compound  space group  functional  mean Bader effective charge QB of Ba [e]  mean Bader effective charge QB of Ag [e]  mean Bader effective charge QB of In [e]
Ba2Ag12In7  P-6  DFT-r2SCAN  1.29  -0.32  0.18